Calculated properties

[r²SCAN] TiTa6V12WS38 [P1] (remark: the magnetic order is undecided): total magnetic moment per atom = 0.0 Bohr magnetons per atom
[HSE06+D3] Ge₂P₂Se₆ [#7]: total magnetic moment per atom = 0.0 Bohr magnetons per atom
[r²SCAN+rVV10] Sn(SO4)F2 [P4/n]: total magnetic moment per atom = 0.0 Bohr magnetons per atom
[r²SCAN+rVV10] GaH₂O₄Tl [#8]: total magnetic moment per atom = 0.0 Bohr magnetons per atom
[r²SCAN+rVV10] RbLi2Bi3Se6 [C2/m]: total magnetic moment per atom = 0.0 Bohr magnetons per atom
[r²SCAN] zirconium niobium nitride ZrNb₃N₅ [#8]: total magnetic moment per atom = 0.0 Bohr magnetons per atom
[GGA-PBEsol] tantalum aluminum boride Ta₂AlB₆ [#191]: total magnetic moment per atom = 0.0 Bohr magnetons per atom
[r²SCAN] yttrium iridium germanide YIrGe [#62]: total magnetic moment per atom = 0.0 Bohr magnetons per atom
[r²SCAN] Ti3NbAl2 [P-3m1] (remark: the magnetic order is undecided): total magnetic moment per atom = 0.0 Bohr magnetons per atom
[r²SCAN+U] copper vanadium oxide CuVO₃ [#33]: total magnetic moment per atom = 0.0 Bohr magnetons per atom
[r²SCAN+rVV10] Zr2InPbC [P-3m1]: total magnetic moment per atom = 0.0 Bohr magnetons per atom
[r²SCAN] PdSe [R-3m]: total magnetic moment per atom = 0.0 Bohr magnetons per atom
[r²SCAN] mercury aluminum sulfide HgAl₂S₄ [#82]: total magnetic moment per atom = 0.0 Bohr magnetons per atom
[r²SCAN] lanthanum nickel silicide LaNiSi₂ [#63]: total magnetic moment per atom = 0.0 Bohr magnetons per atom
[r²SCAN+rVV10] CsNaBiS2 [Pc]: total magnetic moment per atom = 0.0 Bohr magnetons per atom
[r²SCAN] NaOH·H₂O [#61]: total magnetic moment per atom = 0.0 Bohr magnetons per atom
[HSEsol] Zr-Ru-Ir-Ga compound ZrRuIrGa [#47]: total magnetic moment per atom = 0.0 Bohr magnetons per atom
[r²SCAN] PtTi15O32 [P1]: total magnetic moment per atom = 0.0 Bohr magnetons per atom
[r²SCAN] mercury nickel oxide Hg₂Ni₂O₇ [#227]: total magnetic moment per atom = 0.2 Bohr magnetons per atom
[r²SCAN] genthelvite (Be₃O₁₂SSi₃Zn₄): total magnetic moment per atom = 0.0 Bohr magnetons per atom
[r²SCAN+rVV10] Mg8MoCd7Sn15BAs32 [P1]: total magnetic moment per atom = 0.0 Bohr magnetons per atom
[r²SCAN+rVV10] AsLiSnTe [#24]: total magnetic moment per atom = 0.0 Bohr magnetons per atom
[r²SCAN+rVV10] BLuMg₂O₅ [#55]: total magnetic moment per atom = 0.0 Bohr magnetons per atom
[GGA-PBEsol] N₁₀O₆Re₄Si₅Zn₃ [#160]: total magnetic moment per atom = 0.0 Bohr magnetons per atom
[r²SCAN+rVV10] C₃In₂N₆ [#150]: total magnetic moment per atom = 0.0 Bohr magnetons per atom
[r²SCAN] GdLiN₄Si₂ [#29] (remark: the magnetic order is undecided): total magnetic moment per atom = 0.0 Bohr magnetons per atom
[B3LYP] Bi₅GaO₂₁Si₆ [#5]: total magnetic moment per atom = 0.0 Bohr magnetons per atom
[r²SCAN] BaO₃Si [#194]: total magnetic moment per atom = 0.0 Bohr magnetons per atom
[r²SCAN] scandium zirconium thallium boride Sc₂ZrTl₂B₄ [#164]: total magnetic moment per atom = 0.0 Bohr magnetons per atom
[r²SCAN] Ti5Nb4Pt6B18 [P-6m2]: total magnetic moment per atom = 0.0 Bohr magnetons per atom
[r²SCAN+rVV10] BaMgMo6S8 [P1]: total magnetic moment per atom = 0.0 Bohr magnetons per atom
[r²SCAN+rVV10] Ba-Sc-Pt compound BaScPt₃ [#164]: total magnetic moment per atom = 0.0 Bohr magnetons per atom